Mo (Im-3m), under a constant hydrostatic pressure of 4 GPa, in tension along [100], other stresses relaxed, stress and strain counted from the hydrostatic state
functional: r2SCAN
ε_trans along [010] at ε_axial = +15%: -4.2 %

As1 Ga1 (F-43m), ordered alloy formed by replacing 1 out of every 8 As atoms with S, neutral Ga8As7S cell of symmetry F-43m, in tension along [111], other stresses relaxed
functional: r2SCAN
strain perpendicular to both the pulling direction and [1-10] at 11.9% axial extension: -1.9 %
strain perpendicular to both the pulling direction and [1-10] at 12.5% axial extension: -1.9 %
strain perpendicular to both the pulling direction and [1-10] at 15% axial extension: -2.1 %

Al2 Pt1 (Fm-3m), fluorite-type structure, in tension along [110], other stresses relaxed
functional: r2SCAN
remark: past the peak, where the crystal may have given way; past the first instability in r2SCAN
ε_trans along [001] at ε_axial = +22.5%: 13.2 %

CoSi2 (Fm-3m), fluorite-type structure, in tension along [221], other stresses relaxed
functional: r2SCAN
ε_trans along [1-10] at ε_axial = +12.5%: -2.4 %

Cu (Fm-3m), under a constant hydrostatic pressure of 8 GPa, in tension along [100], other stresses relaxed, stress and strain counted from the hydrostatic state
functional: r2SCAN
remark: past the first instability in r2SCAN
ε_trans along [010] at ε_axial = +10%: -3.4 %
ε_trans along [010] at ε_axial = +12.5%: -3.9 %
ε_trans along [010] at ε_axial = +15%: -4.4 %
ε_trans along [010] at ε_axial = +17.5%: -4.9 %
ε_trans along [010] at ε_axial = +20%: -5.2 %
ε_trans along [010] at ε_axial = +22.5%: -5.6 %

Si (Fd-3m), ordered alloy formed by replacing 1 out of every 16 Si atoms with Ga, neutral Si15Ga cell of symmetry F-43m, in tension along [111], other stresses relaxed
functional: r2SCAN
ε_trans along [1-10] at ε_axial = +1%: -0.3 %
ε_trans along [1-10] at ε_axial = +2.5%: -0.6 %
ε_trans along [1-10] at ε_axial = +5%: -1.1 %
ε_trans along [1-10] at ε_axial = +7.5%: -1.5 %
ε_trans along [1-10] at ε_axial = +10%: -1.7 %
ε_trans along [1-10] at ε_axial = +12.5%: -1.9 %

In1 P1 (F-43m), in tension along [210], other stresses relaxed
functional: r2SCAN
ε_trans along [001] at ε_axial = +1%: -0.5 %
ε_trans along [001] at ε_axial = +2.5%: -1.2 %
ε_trans along [001] at ε_axial = +5%: -2.3 %
ε_trans along [001] at ε_axial = +7.5%: -3.6 %
ε_trans along [001] at ε_axial = +10%: -4.9 %
ε_trans along [001] at ε_axial = +12.5%: -6.4 %

Ge (Fd-3m), under a constant hydrostatic pressure of 4 GPa, in tension along [111], other stresses relaxed, stress and strain counted from the hydrostatic state
functional: r2SCAN
strain perpendicular to both the pulling direction and [1-10] at 1% axial extension: -0.2 %
strain perpendicular to both the pulling direction and [1-10] at 2.5% axial extension: -0.4 %
strain perpendicular to both the pulling direction and [1-10] at 5% axial extension: -0.8 %
strain perpendicular to both the pulling direction and [1-10] at 7.5% axial extension: -1.0 %
strain perpendicular to both the pulling direction and [1-10] at 10% axial extension: -1.3 %
strain perpendicular to both the pulling direction and [1-10] at 12.5% axial extension: -1.5 %

Al1 N1 (P63mc), wurtzite structure, under a constant hydrostatic tension of 2 GPa, in tension along [2-1-10], other stresses relaxed, stress and strain counted from the hydrostatic state
functional: r2SCAN
ε_trans along [0001] at ε_axial = +15%: -4.0 %
ε_trans along [0001] at ε_axial = +17.5%: -5.6 %
ε_trans along [0001] at ε_axial = +18.2%: -6.3 %
ε_trans along [0001] at ε_axial = +18.8%: -7.5 %

O2 Si1 (P3121), α-quartz structure, in tension along [10-10], other stresses relaxed
functional: r2SCAN
ε_trans along [-12-10] at ε_axial = +27.5%: -3.5 %
ε_trans along [-12-10] at ε_axial = +30%: -3.6 %
ε_trans along [-12-10] at ε_axial = +32.5%: -3.5 %
ε_trans along [-12-10] at ε_axial = +35%: -3.4 %
ε_trans along [-12-10] at ε_axial = +37.5%: -3.2 %
ε_trans along [-12-10] at ε_axial = +40%: -3.0 %

Ta (Im-3m), under a constant hydrostatic tension of 2 GPa, in tension along [100], other stresses relaxed, stress and strain counted from the hydrostatic state
functional: r2SCAN
ε_trans along [010] at ε_axial = +15%: -4.9 %
ε_trans along [010] at ε_axial = +16.4%: -5.4 %
ε_trans along [010] at ε_axial = +17.5%: -5.7 %
ε_trans along [010] at ε_axial = +18.1%: -6.0 %
ε_trans along [010] at ε_axial = +18.8%: -6.2 %
ε_trans along [010] at ε_axial = +20%: -6.7 %

C (Fd-3m), under a constant hydrostatic tension of 2 GPa, in tension along [100], other stresses relaxed, stress and strain counted from the hydrostatic state
functional: r2SCAN
ε_trans along [010] at ε_axial = +30%: 1.6 %
ε_trans along [010] at ε_axial = +32.5%: 2.1 %
ε_trans along [010] at ε_axial = +35%: 2.6 %
ε_trans along [010] at ε_axial = +37.5%: 3.1 %
ε_trans along [010] at ε_axial = +40%: 3.7 %
ε_trans along [010] at ε_axial = +42.5%: 4.2 %

Al (Fm-3m), in tension along [100], other stresses relaxed
functional: r2SCAN
remark: past the first instability in r2SCAN
ε_trans along [010] at ε_axial = +20%: -3.6 %
ε_trans along [010] at ε_axial = +22.5%: -3.7 %
ε_trans along [010] at ε_axial = +25%: -3.9 %
ε_trans along [010] at ε_axial = +27.5%: -4.0 %
ε_trans along [010] at ε_axial = +30%: -4.2 %
ε_trans along [010] at ε_axial = +32.5%: -4.3 %

C1 Si1 (P63mc), 4H polytype, in compression along [0001], other stresses relaxed
functional: r2SCAN
ε_trans along [2-1-10] at ε_axial = −21.5%: 4.9 %
ε_trans along [2-1-10] at ε_axial = −22%: 5.1 %

W (Im-3m), in tension along [100], other stresses relaxed
functional: r2SCAN
ε_trans along [010] at ε_axial = +1%: -0.3 %
ε_trans along [010] at ε_axial = +2.5%: -0.7 %
ε_trans along [010] at ε_axial = +5%: -1.3 %
ε_trans along [010] at ε_axial = +7.5%: -2.0 %
ε_trans along [010] at ε_axial = +10%: -2.7 %
ε_trans along [010] at ε_axial = +12.5%: -3.6 %

Ru (P63/mmc), under a constant hydrostatic pressure of 8 GPa, in tension along [2-1-10], other stresses relaxed, stress and strain counted from the hydrostatic state
functional: r2SCAN
ε_trans along [0001] at ε_axial = +1%: -0.2 %
ε_trans along [0001] at ε_axial = +2.5%: -0.5 %
ε_trans along [0001] at ε_axial = +5%: -1.0 %
ε_trans along [0001] at ε_axial = +7.5%: -1.6 %
ε_trans along [0001] at ε_axial = +10%: -2.2 %
ε_trans along [0001] at ε_axial = +12.5%: -2.9 %

GaN (P63mc), ordered alloy with Al on 1 of 4 Ga sites, wurtzite structure, neutral Ga3AlN4 cell of symmetry P3m1, Al fills whole (0001) planes, in tension along [0001], other stresses relaxed
functional: r2SCAN
strain perpendicular to both the pulling direction and [2-1-10] at 1% axial extension: -0.2 %
strain perpendicular to both the pulling direction and [2-1-10] at 2.5% axial extension: -0.4 %
strain perpendicular to both the pulling direction and [2-1-10] at 5% axial extension: -0.8 %
strain perpendicular to both the pulling direction and [2-1-10] at 7.5% axial extension: -1.0 %
strain perpendicular to both the pulling direction and [2-1-10] at 10% axial extension: -1.2 %
strain perpendicular to both the pulling direction and [2-1-10] at 12.5% axial extension: -1.3 %

Al1 Ni1 (Pm-3m), under a constant hydrostatic pressure of 8 GPa, in tension along [100], other stresses relaxed, stress and strain counted from the hydrostatic state
functional: r2SCAN
remark: past the first instability in r2SCAN
strain perpendicular to both the pulling direction and [010] at 55% axial extension: -12.0 %
strain perpendicular to both the pulling direction and [010] at 57.5% axial extension: -12.1 %
strain perpendicular to both the pulling direction and [010] at 60% axial extension: -12.2 %
strain perpendicular to both the pulling direction and [010] at 62.5% axial extension: -12.3 %
strain perpendicular to both the pulling direction and [010] at 65% axial extension: -12.4 %
strain perpendicular to both the pulling direction and [010] at 67.5% axial extension: -12.6 %

N1 Ta1 (P-6m2), WC-type structure, under a constant hydrostatic tension of 2 GPa, in tension along [0001], other stresses relaxed, stress and strain counted from the hydrostatic state
functional: r2SCAN
remark: past the first instability in r2SCAN
ε_trans along [2-1-10] at ε_axial = +32.5%: -1.7 %
ε_trans along [2-1-10] at ε_axial = +35%: -1.7 %
ε_trans along [2-1-10] at ε_axial = +37.5%: -1.8 %

Al1 Ru1 (Pm-3m), under a constant hydrostatic pressure of 8 GPa, in tension along [111], other stresses relaxed, stress and strain counted from the hydrostatic state
functional: r2SCAN
remark: run without spin, though a magnetic state lies lower at the highest stress; past the first instability in r2SCAN
ε_trans along [1-10] at ε_axial = +30%: -7.5 %

Ir (Fm-3m), under a constant hydrostatic tension of 2 GPa, in tension along [111], other stresses relaxed, stress and strain counted from the hydrostatic state
functional: r2SCAN
strain perpendicular to both the pulling direction and [1-10] at 1% axial extension: -0.2 %
strain perpendicular to both the pulling direction and [1-10] at 2.5% axial extension: -0.5 %
strain perpendicular to both the pulling direction and [1-10] at 5% axial extension: -0.9 %

As1 In1 (F-43m), in tension along [100], other stresses relaxed
functional: r2SCAN
ε_trans along [010] at ε_axial = +1%: -0.4 %
ε_trans along [010] at ε_axial = +2.5%: -0.9 %
ε_trans along [010] at ε_axial = +5%: -1.6 %
ε_trans along [010] at ε_axial = +7.5%: -2.4 %
ε_trans along [010] at ε_axial = +10%: -3.1 %
ε_trans along [010] at ε_axial = +12.5%: -3.7 %

Si2 W1 (I4/mmm), C11b structure, in tension along [101], other stresses relaxed
functional: r2SCAN
ε_trans along [010] at ε_axial = +1%: -0.2 %
ε_trans along [010] at ε_axial = +2.5%: -0.5 %
ε_trans along [010] at ε_axial = +5%: -0.8 %
ε_trans along [010] at ε_axial = +7.5%: -1.2 %
ε_trans along [010] at ε_axial = +10%: -1.6 %

Ga1 P1 (F-43m), in tension along [110], other stresses relaxed
functional: r2SCAN
strain perpendicular to both the pulling direction and [001] at 30% axial extension: 0.5 %
strain perpendicular to both the pulling direction and [001] at 32.5% axial extension: 0.3 %